Computed values

Within HSEsol, Cd₂GaLiS₄ (I-4, #82) is found to have a calculated energy band gap of 2.98 eV.
Within r²SCAN+U, HNiO₂ (P2₁/m, #11) is found to have a calculated energy band gap of 0.11 eV. Experiment gives HNiO2 (phase not stated) an optical gap of 1.75 eV (approximate, n-type, charged electrode material, optical absorption).
B₅Ca₂Pd₉ (P3m1, #156) was studied in DFT-PBE, where its calculated energy band gap equals 0.00 eV.
Br₂O₂Rb₄ (I4/mmm, #139) was studied in GW (G0W0@HSE06), where its calculated energy band gap equals 4.25 eV.
wurtzite InSb (P6₃mc, #186) was studied in r²SCAN+rVV10, where its calculated energy band gap equals 0.13 eV. Experiment gives InSb (ZnS type, F-43m) a band gap of 0.17 eV (298 K).
Cl₉Rb₃Y₂ (P321, #150) was studied in r²SCAN+rVV10, where its calculated energy band gap equals 5.02 eV.
Within hybrid DFT (HSE06), AsLaTe (P2₁/m, #11) is found to have a calculated energy band gap of 0.34 eV.
SiZr₂ (I4/mmm, #139) was studied in DFT (r2SCAN), where its calculated energy band gap equals 0.00 eV. In experiments on SiZr2 (tetragonal, I4/mcm), the band gap is 0 eV (metallic, no gap).